Crystal & Symmetry & Method & a-axis length [Å] & Cell parameter along the c axis [Å] & Mass per unit volume [g/cm^3] & Mean nearest-neighbor separation [Å] & Mean interatomic distance between tellurium and its 4 nearest neighbouring atoms [Å] \\
\hline
ordered Cd$_{0.5}$Zn$_{0.5}$Te & R3m & DFT (PBEsol) & 4.438 & 21.84 & 5.791 & 2.677 & 2.724 \\